Calculated properties

[r²SCAN] SrMgNiGa intermetallic (space group R3m): E_form = -0.24 eV per atom
[r²SCAN] CaCuSbSe₃ (space group P2₁/m): me* = 0.33 m₀
[r²SCAN] Cs₂LiRh₃F₁₂ (cesium lithium rhodium fluoride) (space group R3̄m): volume = 15.4 Å³ per atom
[r²SCAN] Sr₂Pt₆GeP (space group Pmmn): imaginary part of the dielectric constant due to interband transitions at 0.5 eV = 86, imaginary part of the dielectric constant due to interband transitions at 0.75 eV = 59, imaginary part of the dielectric constant due to interband transitions at 1 eV = 30, imaginary part of the dielectric constant due to interband transitions at 1.25 eV = 20, imaginary part of the dielectric constant due to interband transitions at 1.5 eV = 16, imaginary part of the dielectric constant due to interband transitions at 2 eV = 15
[r²SCAN] Y₃ZrCu₄ intermetallic (space group P4/mmm): ħω_p = 3.97 eV, square root of the mean-square Fermi velocity = 4.89 ×10⁵ m/s, electrical resistivity times electron MFP = 15.9 ×10⁻¹⁶ Ω m², lowest Drude plasma frequency = 2.64 eV, ħω_p (max) = 4.49 eV, product of resistivity and electron mean free path along the most favourable axis = 12.3 ×10⁻¹⁶ Ω m²
[r²SCAN] SrAg₃In₉ intermetallic (space group C2/m): N(EF) = 0.38 per eV per atom
[r2SCAN+U] Ba3Mn2RuO9 (space group R3m): ΔE to next VB (same spin) = 0.52 eV
[r2SCAN+rVV10] C₈H₈Cu₂N₈ (space group P2₁/c): copper electric field gradient (Vzz) = -4.29 ×10²¹ V/m², (Vxx − Vyy)/Vzz at the Cu site = 0.58, absolute value of eQV_zz/h at the copper nucleus = 22.8 MHz, highest Cu NQR frequency = 12.0 MHz
[r²SCAN] Sc₃AgGa₅ intermetallic (space group P6̄2m): Sc 3d electron count per atom (filled states) = 1.9, centroid of the occupied Sc 3d PDOS (EF = 0) = -2.06 eV, Ag 4d electron count per atom (filled states) = 9.6, centroid of the occupied Ag 4d PDOS (EF = 0) = -6.28 eV, Ga 4s electron count per atom (filled states) = 1.1, centroid of the occupied Ga 4s PDOS (EF = 0) = -7.38 eV
[r2SCAN+rVV10] SnSb₂Te₄ (space group R3̄m): total DOS at the Fermi energy calculated with SOC = 0.001 per eV per atom
[r²SCAN] Mn₂VSn intermetallic (space group Fm3̄m): E_form = -0.18 eV per atom
[r2SCAN+rVV10 shifted to the HSE06 gap] Nd(NO₃)₃·6H₂O (space group P1̄): long-wavelength limit of the optical refractive index n∞ = 1.57, optical dielectric constant = 2.48, index of refraction at 589 nm = 1.59, zero-frequency electronic birefringence Δn(0) = 0.120, double refraction for 589 nm light = 0.127, constringence = 48; vs measured: refractive index = 1.56 (at 589 nm, greatest principal value)
[r²SCAN] Zr₂CuIn intermetallic (space group P4/mmm): Zr–Cu nearest-neighbor distance = 2.84 angstrom, first-neighbor distance r(In–In) = 3.12 angstrom
[r2SCAN+U] RbCoTeO₆ (space group P312): volume = 15.6 Å³ per atom
[r2SCAN shifted to the HSE06 gap] Cu₂HfS₃ (copper hafnium sulfide) (space group P2₁/m): long-wavelength limit of the optical refractive index n∞ = 2.88, optical dielectric constant = 8.32, index of refraction at 589 nm = 3.28, zero-frequency electronic birefringence Δn(0) = 0.046, double refraction for 589 nm light = 0.064, threshold energy for direct absorption of 1 per micrometer = 1.64 eV
[r²SCAN] CoPd₄Pt₄ intermetallic (space group I4/mmm): N(EF) = 0.94 per eV per atom